Crystal	Symmetry	System	Functional	Superconducting temperature by anisotropic Eliashberg theory in r2SCAN, with any correction for spin-orbit coupling [K]
hexagonal TiYB4	#191	-	anisotropic Eliashberg theory in r²SCAN	0.0
orthorhombic TiScGe4	#38	-	anisotropic Eliashberg theory in r²SCAN	0.0
tetragonal Al3Ti2	#83	-	anisotropic Eliashberg theory in r²SCAN	0.0
cubic GaPd7	#225	-	anisotropic Eliashberg theory in r²SCAN	0.1
tetragonal In4Zr3Li	#139	spin-orbit: if heavy	anisotropic Eliashberg theory in r²SCAN	0.0
orthorhombic Zn4Pd3	#71	-	anisotropic Eliashberg theory in r²SCAN	0.0
tetragonal Ti2GeH	#140	-	anisotropic Eliashberg theory in r²SCAN	0.0
α-Ti	-	-	anisotropic Eliashberg theory in r²SCAN	2.4
MnP-type MoAs	-	-	anisotropic Eliashberg theory in r²SCAN	1.5
monoclinic Dy2BC	#12	-	anisotropic Eliashberg theory in r²SCAN	0.9
Sc6AsSe5	C2/m	-	anisotropic Eliashberg theory in r²SCAN	0.5
orthorhombic CuSr2GeSi2	#69	-	anisotropic Eliashberg theory in r²SCAN	0.0
tetragonal Cu4Rh	#87	-	anisotropic Eliashberg theory in r²SCAN	0.0
tetragonal Ga6PdBa	#123	-	anisotropic Eliashberg theory in r²SCAN	0.8
Nb4SiC3	P63/mmc	-	anisotropic Eliashberg theory in r²SCAN	10.6
cubic Ag2Pd6P	#225	-	anisotropic Eliashberg theory in r²SCAN	0.0